Computed values

When a Ga atom (with a share of the trapped electrons; neighbours O at 1.96, 2.01, 2.02 and 2.11 Å; nearest metal Ga at 2.45 Å; 3.15 Å from the defect) at interstitial H (charge -1; as a hydroxyl; nearest metals Ga at 2.3 Å, Ga at 2.8 Å, Ga at 2.8 Å, Ga at 2.8 Å and Ga at 3.2 Å) in non-crystalline In-Ga oxide of metal composition In:Ga = 1:5 is calculated with DFT (r2SCAN) (remark: a learned potential made the glass; the structure isn't a minimum in HSE06; metals trap two of the electrons, and in HSE06 such forms are almost never as stable as charge +1), the s-electron gain inside the atomic sphere vs. the same atom with no defect is 0.14.
When a Ga atom (with a share of the trapped electrons; neighbours O at 1.90, 1.92 and 1.93 Å; nearest metal Zn at 2.49 Å; 1.69 Å from the defect) at an O vacancy (charge 0; the missing O was bonded to 2 Ga and 1 Zn; nearest metals Zn at 1.6 Å, Ga at 1.7 Å, Ga at 2.3 Å, Ga at 2.8 Å and Zn at 3.7 Å) in amorphous indium gallium zinc oxide with an atomic ratio of In:Ga:Zn = 1:2:1 is calculated with DFT (r2SCAN) (remark: a learned potential made the glass), the s-electron gain inside the atomic sphere vs. the same atom with no defect is 0.13.
We ran DFT (r2SCAN) on a Zn atom (with a share of the trapped electrons; neighbours O at 1.99, 2.03 and 2.15 Å; nearest metal Zn at 2.41 Å; 2.61 Å from the defect) at interstitial H (charge -1; as a hydroxyl; nearest metals Zn at 2.6 Å, Zn at 2.6 Å, Zn at 2.6 Å, Ga at 2.6 Å and Zn at 2.8 Å) in amorphous In-Ga-Zn oxide (In:Ga:Zn = 1:3:6) (remark: a learned potential made the glass; it may ionize in a larger cell; metals trap two of the electrons, and in HSE06 such forms are almost never as stable as charge +1; includes a lasting rearrangement of the glass) and found that its s-electron gain inside the atomic sphere vs. the same atom with no defect is 0.12.
When a Ga atom (with a share of the trapped electrons; neighbours O at 1.94, 1.98, 2.07 and 2.25 Å; nearest metal Zn at 2.53 Å; 1.91 Å from the defect) at an O vacancy holding one H (charge -1; as H on metal; the missing O was bonded to 1 In, 1 Ga and 2 Zn; nearest metals Zn at 1.3 Å, Ga at 1.9 Å, Zn at 1.9 Å, In at 2.6 Å and Ga at 3.2 Å) in amorphous phase of InGaZnO4 (3 K/ps quench) is calculated with DFT (r2SCAN) (remark: a learned potential made the glass; it may ionize in a larger cell; metals trap two of the electrons, and in HSE06 such forms are almost never as stable as charge +1), the s-electron gain inside the atomic sphere vs. the same atom with no defect is 0.15.